DFT results

At the MACE-MPA-0 (machine-learned potential) level, Ga3AlN3Sb [Amm2] shows a G_VRH of 34.30 GPa, a Hill-averaged Young's modulus of 90.51 GPa, a Poisson's ratio from the Hill-averaged bulk and shear moduli of 0.319, an aggregate compressional wave velocity V_P of 4.808 km/s, a transverse elastic wave velocity in the polycrystal of 2.478 km/s and a Debye temperature from elastic constants of 336.0 K. According to DFT (r2SCAN), In5N2PAs2 [R3m] (+2.4% biaxial strain in the (0001) plane) has a lowest Γ-point phonon frequency excluding acoustic modes (imaginary reported as negative) of 34.34 cm⁻¹. According to DFT (PBEsol), ZnCN2 [R-3m] has a lowest Γ-point phonon frequency excluding acoustic modes (imaginary reported as negative) of 178.6 cm⁻¹, an ε_∞ (isotropic average) of 4.975, a Tr(κ_L)/3 at 300 K of 5.017 W/(m·K), an average κ_L at 300 K (isotopically pure) of 5.050 W/(m·K), a n_∞ (orientational average) of 2.230 and a birefringence Δn (n_e − n_o) of 0.863. According to DFT (PBEsol), Sr2GaO3H [I4mm] has an enthalpy of formation of -2.1 eV atom⁻¹. At the rev-vdW-DF2 level, WTiMo2S8 (tungsten titanium molybdenum sulfide) [P-6m2] shows a N(E) within ~0.4 eV of E_F of 0.142 states/eV per atom. At the DFT-LDA level, Sn2SiS2Se4 [P3m1] shows a mean atomic volume of 22 A^3/atom. According to MACE-MPA-0 (machine-learned potential), the Ta-Pd-Zn compound TaPd6Zn [P4/mmm] has a bulk modulus B_0 of 176 GPa. At the r2SCAN+D3(BJ)-ATM level, Al2Ga2GeO8 [C2/m] shows a hole effective mass m_h* harmonically averaged over directions of 3.683 mₑ.